ωB97M-V//ωB97X-D3(BJ) predicts that gaseous MnEt(CO)5 (name: pentacarbonyl(ethyl)manganese) has a weight of Mn-centered 3d orbitals in the vertical-ionization hole orbital of 75 %, a weight of O-centered 2p orbitals in the vertical-ionization hole orbital of 13 %, a weight of C-centered 2p orbitals in the vertical-ionization hole orbital of 10 % and a root-mean-square (RMS) radius of the orbital from which the electron is removed in vertical ionization of 1.5 Å.